Crystal  Case  Functional  Remark  ²H quadrupole coupling C_Q (eQV_zz/h) [MHz]  Electric field gradient asymmetry parameter
amorphous InGaZnO4 of low density (5.24 g/cm³)  H atom (neighbours Zn at 1.60 Å (which has 3 O), Zn at 1.73 Å (4 O); nearest O at 2.53 and 2.55 Å) at interstitial H (charge -1; as H on metal; nearest metals Zn at 1.6 Å, Zn at 1.7 Å, Ga at 2.7 Å, Zn at 3.1 Å and In at 3.1 Å)  r2SCAN meta-GGA  such values missed their lab check, which had only other elements; a learned potential made the glass; usually not the lowest form at this charge  0.087  0.03